Simulation summary

We ran hybrid DFT (HSE06) on the O_C–N_C center in 4H-silicon carbide (hk configuration on the C sublattice, M = 1 μB (q = 0) and 0 μB (q = -1), metastable geometry in the -1 charge state) (remark: one charge is never the lowest (negative U); such barriers missed their lab check, and real ones can be far lower) and found that its classical barrier to electron trapping by the defect in charge state 0, from configuration-coordinate curves is 0.12 eV, its Marcus-theory energy barrier to electron capture, initial charge 0 is 0.12 eV and its Marcus barrier for hole capture in charge state -1 is 2.03 eV.

We ran DFT (r2SCAN) on the V_Ga–Be_Ga center in wurtzite gallium nitride (μ_tot(q = 0) = 2 μB, μ_tot(q = -1) = 3 μB) (remark: the same atoms are lower as another defect; may be a broken-symmetry spin state; the spin is unsure; from an extrapolated curve; such barriers missed their lab check, and real ones can be far lower) and found that its classical hole capture barrier at charge -1 from the configuration coordinate diagram is 0.01 eV.

We ran DFT (r2SCAN) on the H_i–S_O center in alpha-quartz silica (#154) (total magnetic moment 1 μB for q = 0 and 0 μB for q = -1, metastable configuration at q = -1) (remark: one charge is never the lowest (negative U); the carrier moves to other atoms on the way, and a lower barrier may exist; one vibration describes it poorly; such barriers missed their lab check, and real ones can be far lower) and found that its classical hole capture barrier at charge -1 from the configuration coordinate diagram is 1.44 eV and its Marcus barrier for hole capture in charge state -1 is 0.24 eV.

When the V_Hf–W_Hf center in monoclinic hafnia (#14) (μ_tot(q = 0) = 0 μB, μ_tot(q = -1) = 1 μB) is calculated with hybrid DFT (HSE06) (remark: one charge is never the lowest (negative U); the carrier changes its orbital on the way; one vibration describes it poorly; the host also self-traps holes; such barriers missed their lab check, and real ones can be far lower), the classical hole capture barrier at charge -1 from the configuration coordinate diagram is 0.57 eV.

We ran DD-r²SCAN on the F_i–Sn_Si center in silicon-I (total magnetic moment 1 μB for q = 0 and 0 μB for q = -1, metastable configuration at q = 0) (remark: one charge is never the lowest (negative U); from an extrapolated curve; such barriers missed their lab check, and real ones can be far lower) and found that its classical barrier to electron trapping by the defect in charge state 0, from configuration-coordinate curves is 0.78 eV and its classical hole capture barrier at charge -1 from the configuration coordinate diagram is 0.05 eV.

We ran hybrid DFT (HSE06) on C_Al in alpha-aluminum oxide (μ_tot(q = +2) = 1 μB, μ_tot(q = +1) = 0 μB) (remark: from an extrapolated curve; such barriers missed their lab check, and real ones can be far lower) and found that its classical hole capture barrier at charge +1 from the configuration coordinate diagram is 0.09 eV and its Marcus barrier for hole capture in charge state +1 is 0.10 eV.

When P on Si's site next to P on Si's site in β-Si3N4 (P63/m) (net spin 1 μB at charge +1 and 0 μB at charge 0, in a metastable form at charge 0) is calculated with HISS (remark: one charge is never the lowest (negative U); such barriers missed their lab check, and real ones can be far lower), the classical barrier to electron trapping by the defect in charge state +1, from configuration-coordinate curves is 0.81 eV, the Marcus-theory energy barrier to electron capture, initial charge +1 is 0.42 eV, the classical hole capture barrier at charge 0 from the configuration coordinate diagram is 0.94 eV and the Marcus barrier for hole capture in charge state 0 is 0.66 eV.

We ran DD-r²SCAN on the H_i–V_O center in HfZrO4 (HZO) (#7) (2Hf+1Zr-coordinated O site (mean 2.11 Å), net spin polarization 0 μB in the +3 charge state and 1 μB in the +2 charge state) (remark: one charge is never the lowest (negative U); the pair isn't bound at some charges; from an extrapolated curve; such barriers missed their lab check, and real ones can be far lower) and found that its classical barrier to electron trapping by the defect in charge state +3, from configuration-coordinate curves is 0.26 eV.

We ran hybrid DFT (HSE06) on the V_In–F_O center in bixbyite indium(III) oxide (#206) (In site with 6 O ligands, mean bond length 2.19 Å, net spin moment 1 μB when the charge is +1 and 0 μB when it is 0) (remark: one charge is never the lowest (negative U); a lower electronic state was found; the host also self-traps holes; from an extrapolated curve; such barriers missed their lab check, and real ones can be far lower) and found that its classical hole capture barrier at charge 0 from the configuration coordinate diagram is 0.05 eV.

When Ta_Ga in zinc-blende gallium phosphide (μ_tot(q = 0) = 2 μB, μ_tot(q = -1) = 1 μB) is calculated with DD-r²SCAN (remark: the spin is unsure; from an extrapolated curve; such barriers missed their lab check, and real ones can be far lower), the classical barrier to electron trapping by the defect in charge state 0, from configuration-coordinate curves is 0.01 eV.

We ran HISS on Pb_Ga in β-gallium(III) oxide (#12) (Ga site with 6 O ligands, mean bond length 2.00 Å, net spin moment 0 μB when the charge is +1 and 1 μB when it is 0) (remark: one charge is never the lowest (negative U); from an extrapolated curve; such barriers missed their lab check, and real ones can be far lower) and found that its classical barrier to electron trapping by the defect in charge state +1, from configuration-coordinate curves is 0.00 eV and its Marcus-theory energy barrier to electron capture, initial charge +1 is 0.01 eV.

We ran DFT (r2SCAN) on Si_Y in cubic yttria (Y site with 6 O ligands, mean bond length 2.28 Å, net spin moment 0 μB when the charge is +1 and 1 μB when it is 0) (remark: one charge is never the lowest (negative U); the host also self-traps holes; such barriers missed their lab check, and real ones can be far lower) and found that its classical hole capture barrier at charge 0 from the configuration coordinate diagram is 2.26 eV.